Crystal & Case & Method & Remark & Binding energy (positive if bound) relative to interstitial H 0.4 Å into the amorphous Al2O3 (Fermi level at the VBM of monolayer WSe2) [eV] & Binding energy (positive if bound) relative to interstitial H 0.4 Å into the amorphous Al2O3 (Fermi level at mid-gap of monolayer WSe2) [eV] \\
\hline
a Se vacancy with added H near the interface of amorphous Al2O3 on monolayer WSe2 & 1.6 Å into the monolayer WSe2 from interface 1 & HSE06+D3(BJ) & one site in one model; includes a wider rearrangement of the stack; the passivant doesn't stay bonded at the defect; the defect moves or rebonds away from this site; its depth differs with its charge; not checked against measurements & 0.10 & 0.10 \\